VASP (HSE06 single points, Freysoldt) gives HfO$_{2}$ with an O vacancy on a threefold site next to Sr (Δμ(O) = −4.5 eV) a depth of the first electron of 1.59 eV, an optical depth of the first electron of 2.68 eV, a correlation energy U of 0.981 eV and a binding energy of 1.96 eV.